Simulation summary

When interstitial Ge in diamond cubic Si (space group Fd-3m) (net spin 1 μB at charge +1 and 0 μB at charge 0, in a metastable form at charge +1) is calculated with hybrid DFT (HSE06) (remark: one charge is never the lowest (negative U); such values missed their lab check), the luminescence band width at 0 K for capture of an electron by the defect with charge +1 is 0.13 eV.
We ran HISS on a Hg-for-Hf substitution (HgHf) in monoclinic hafnium oxide (space group No. 14) (spin magnetic moments of 1 and 0 μB in charge states -3 and -4, respectively, metastable in charge state -3) (remark: one charge is never the lowest (negative U); it has rearranged away from the named sites; the host also self-traps holes; such values missed their lab check) and found that its PL band width W(0 K) for hole capture by the -4 state is 0.47 eV.